Computed values

Within DFT-r2SCAN, alpha-barium fluorozirconate is found to have a nearest neighbours (Zr–F) of 2.00 Å and a nearest neighbours (Ba–F) of 2.66 Å. Within DFT-r2SCAN, Ta5N6 in P63/mcm is found to have a nearest neighbours (Ta–N) of 2.13 Å. CaRuO3 in Cmcm was studied in DFT-r2SCAN, where its nearest neighbours (Ru–O) equals 1.95 Å and its nearest neighbours (Ca–O) equals 2.35 Å. MgAl2Se2S2 in R-3m was studied in r2SCAN+rVV10, where its nearest neighbours (Al–S) equals 2.16 Å, its nearest neighbours (Al–Se) equals 2.45 Å and its nearest neighbours (Mg–S) equals 2.57 Å. Within r2SCAN+rVV10, CsYbSe2 in P63/mmc is found to have a nearest neighbours (Yb–Se) of 2.85 Å and a nearest neighbours (Cs–Se) of 3.56 Å. CaSnTe2 in P4/mmm was studied in r2SCAN+rVV10, where its nearest neighbours (Ca–Te) equals 3.17 Å and its nearest neighbours (Sn–Te) equals 3.17 Å. Within r2SCAN+rVV10, Sr4Bi3 in I-43d is found to have a nearest neighbours (Sr–Bi) of 3.39 Å. Within DFT-r2SCAN, CuZnSnO4 in Imma is found to have a nearest neighbours (Zn–O) of 1.98 Å, a nearest neighbours (Cu–O) of 1.99 Å and a nearest neighbours (Sn–O) of 2.06 Å. KFeCr2O8 in C2/m was studied in r2SCAN+U, where its nearest neighbours (Cr–O) equals 1.60 Å, its nearest neighbours (Fe–O) equals 1.98 Å and its nearest neighbours (K–O) equals 2.78 Å. 9R-caesium nickel fluoride was studied in r2SCAN+U, where its nearest neighbours (Ni–F) equals 2.01 Å and its nearest neighbours (Cs–F) equals 3.07 Å. Zr9VO20 in P1 was studied in r2SCAN+U, where its nearest neighbours (V–O) equals 1.84 Å and its nearest neighbours (Zr–O) equals 1.98 Å. Li2HgPb5 in Cmcm was studied in DFT-r2SCAN, where its nearest neighbours (Li–Hg) equals 2.86 Å, its nearest neighbours (Hg–Pb) equals 3.10 Å and its nearest neighbours (Li–Pb) equals 3.13 Å. LiGaBr3 in P21/m was studied in r2SCAN+rVV10, where its nearest neighbours (Ga–Br) equals 2.39 Å, its nearest neighbours (Ga–Ga) equals 2.39 Å and its nearest neighbours (Li–Br) equals 2.68 Å. Within DFT-r2SCAN, CuGa2AsS2 in I-4m2 is found to have a nearest neighbours (Cu–S) of 2.30 Å, a nearest neighbours (Ga–S) of 2.34 Å and a nearest neighbours (Ga–As) of 2.41 Å. Within DFT-r2SCAN, Fe2Al3Si in Fd-3m is found to have a nearest neighbours (Fe–Si) of 2.36 Å and a nearest neighbours (Fe–Al) of 2.47 Å. cryolite-type trisodium hexafluorochromate was studied in r2SCAN+U, where its nearest neighbours (Cr–F) equals 1.91 Å and its nearest neighbours (Na–F) equals 2.21 Å. K2MnP2S6 in P21/c was studied in r2SCAN+rVV10, where its nearest neighbours (P–S) equals 2.02 Å, its nearest neighbours (Mn–S) equals 2.60 Å and its nearest neighbours (K–S) equals 3.19 Å. Within DFT-r2SCAN, PbBiVO5 in P-1 is found to have a nearest neighbours (V–O) of 1.69 Å, a nearest neighbours (Bi–O) of 2.12 Å and a nearest neighbours (Pb–O) of 2.40 Å. Within DFT-r2SCAN, Zn4OS3 in P-43m is found to have a nearest neighbours (Zn–O) of 2.04 Å and a nearest neighbours (Zn–S) of 2.32 Å. Ba2As in I4/mmm was studied in r2SCAN+rVV10, where its nearest neighbours (Ba–As) equals 3.29 Å. Within r2SCAN+U, Y2CrVO8 in F222 is found to have a nearest neighbours (Cr–O) of 1.69 Å, a nearest neighbours (V–O) of 1.71 Å and a nearest neighbours (Y–O) of 2.30 Å. Within r2SCAN+U+rVV10, CoCl2·H2O in Pna21 is found to have a nearest neighbours (O–H) of 0.97 Å, a nearest neighbours (Co–O) of 2.00 Å, a nearest neighbours (H–Cl) of 2.21 Å and a nearest neighbours (Co–Cl) of 2.43 Å. Within DFT-r2SCAN, CsMoO2F3 in Imma is found to have a nearest neighbours (Mo–O) of 1.70 Å, a nearest neighbours (Mo–F) of 1.91 Å and a nearest neighbours (Cs–O) of 3.10 Å. Within DFT-r2SCAN, Ba5Nb2O10 in Cmc21 is found to have a nearest neighbours (Nb–O) of 1.88 Å and a nearest neighbours (Ba–O) of 2.48 Å. YbHCl in P4/nmm was studied in DFT-r2SCAN, where its nearest neighbours (Yb–H) equals 2.29 Å and its nearest neighbours (Yb–Cl) equals 2.87 Å. DyBi2O4Br in P4/mmm was studied in DFT-r2SCAN, where its nearest neighbours (Bi–O) equals 2.23 Å, its nearest neighbours (Dy–O) equals 2.38 Å and its nearest neighbours (Bi–Br) equals 3.48 Å. Within r2SCAN+U, Sr4MoO6 in C2/c is found to have a nearest neighbours (Mo–O) of 2.04 Å and a nearest neighbours (Sr–O) of 2.46 Å. Fe(BF4)F in C2/c was studied in r2SCAN+U, where its nearest neighbours (B–F) equals 1.40 Å and its nearest neighbours (Fe–F) equals 1.92 Å. NaLi2AsO4 in Pmn21 was studied in DFT-r2SCAN, where its nearest neighbours (As–O) equals 1.69 Å, its nearest neighbours (Li–O) equals 1.95 Å and its nearest neighbours (Na–O) equals 2.26 Å. Sr4MgRe2O12 in R-3m was studied in DFT-r2SCAN, where its nearest neighbours (Re–O) equals 1.83 Å, its nearest neighbours (Mg–O) equals 2.04 Å and its nearest neighbours (Sr–O) equals 2.66 Å. TlCu(SeO4)(OH) in P21/m was studied in r2SCAN+rVV10, where its nearest neighbours (H–O) equals 0.97 Å, its nearest neighbours (Se–O) equals 1.63 Å, its nearest neighbours (Cu–O) equals 1.91 Å and its nearest neighbours (Tl–O) equals 2.64 Å. Within DFT-r2SCAN, titanium(III) nitride is found to have a nearest neighbours (Ti–N) of 2.12 Å.